1. amorphous HfO2 with 6.7 OH per 100 Å² of surface, reaction [C6H5FN]* + HfCl4 → Cl* + [C6H5FN]HfCl3 at a full inhibitor layer of FC6H4NH2 (bound by FC6H4NH2 + OH* → C6H5NF* + H2O; 3.3 per nm²), 1.19 nm² cell: HSE06-D3(BJ)//r2SCAN+rVV10 (remark: not checked against measurements; one patch of a glass that a learned potential made) reaction energy from the separated reactants to the separated products 0.04 eV
2. bare (100) face of TiN, reaction [C4H9S]* + TiBr4 → Br* + [C4H9S]TiBr3 at a full inhibitor layer of butanethiol (bound by BuSH → C4H9S* + ½ H2; 5.6 per nm²), 1.78 nm² cell: r2SCAN+rVV10 (remark: not checked against measurements; other bonds change too; the reference layer relaxed to a lower form) reaction energy from the separated reactants to the separated products 1.57 eV
3. methylated amorphous SiO2 (a model of SiOCH), with 2.8 Si-CH3 and 1.4 OH per nm², carrying the product of O-H* + Mo(NMe2)4 → O-Mo(NMe2)3* + HNMe2, reaction Mo(NMe2)3* + H2 → MoH(NMe2)2* + HNMe2, 1.45 nm² cell: ωB97M-V//r2SCAN+rVV10 (remark: not checked against measurements; a structure isn't fully relaxed; one patch of a glass that a learned potential made; the reference surface isn't in its lowest form; the reference surface relaxed to a lower form; the slab may have a lower form) reaction energy with the products still adsorbed, referenced to the separated reactants -0.33 eV, reaction energy from the separated reactants to the separated products 0.60 eV, desorption energy E_des of the gas-phase product 0.93 eV